formula & symmetry & theory & result \\
\hline
B2 RuGa(210) slab & - & r²SCAN & work function 4.42 eV \\
La2OSe2 & P21/c & r²SCAN+rVV10 & magnetic moment 0.00 μB/atom \\